According to rev-vdW-DF2, NaHSe (P4/nmm) (lattice parameters set to NaHS values) (remark: doubtful: two programs disagree under rev-vdW-DF2) has a theoretical smallest direct gap of 2.320 eV.
At the DFT (PBEsol) level, Ba4N2BrI (R-3m) shows an electron effective mass of 0.54 electron masses.
At the DFT (PBEsol) level, FePd2Zn (I4/mmm) (UUDD spin arrangement) (remark: doubtful) shows an energy relative to the parallel start of 71.13 meV per Fe atom.
At the GFN1-xTB (tight binding) level, ordered In0.25Al0.75As0.5P0.5 (P3m1) (-0.5% uniaxial strain parallel to [11-20]) shows a volume of 22.6 Å³ per atom.
According to SevenNet-0 (machine-learned potential), TaCuSi (P63/mmc) has a shear modulus (Hill average) of 54.59 GPa, a Young's modulus (Hill average) of 150.5 GPa, an elastic constant C11 of 286.1 GPa, an elastic constant C12 of 170.5 GPa, an elastic constant C13 of 183.8 GPa and an elastic constant C33 of 224.5 GPa.
According to hybrid DFT (HSE06), Sr2MgTe3 (P-3m1) has a formation energy of -1.58 eV per atom.
At the hybrid DFT (HSE06) level, CdPb4Se5 (I4/mmm) (+2% biaxial strain parallel to (110)) shows a theoretical band gap of 0.95 eV.
At the rev-vdW-DF2 level, In2GaTeSe2 (Cm) (remark: doubtful: the gap is so narrow that the bands may be crossed or inverted) shows a theoretical band gap of 0.11 eV.
At the EV93 level, Ti3Co3RhAl (C2221) shows a magnetic moment of 0.36 μB per atom.
According to rVV10, C28H24N2O4S4 (P-1) (pressurized to 1.5 GPa) (remark: doubtful: the cell isn't fully relaxed) has a hole mass (harmonic mean over directions) of 9.120 m_e.
According to hybrid DFT (HSE06), YHfZr6Cu4 (I4mm) has a density of states within about 0.4 eV of the Fermi level of 0.465 states/eV per atom.
According to HSE06+D3(BJ), Ge3SSe3Te2 (P3m1) (under biaxial strain of -3.6% in the (0001) plane, other dimensions fixed) has a density of states within about 0.2 eV of the Fermi level of 0.360 states/eV per atom.